DFT results

With DFT (PBEsol), we obtain for Ba<sub>3</sub>Nb<sub>2</sub>O<sub>9</sub>Sr (P-3m1, trigonal) an ε<sub>∞</sub> (isotropic average) of 4.579, a polarization-averaged long-wavelength refractive index of 2.140 and a birefringence (n<sub>e</sub> − n<sub>o</sub>) of -0.109.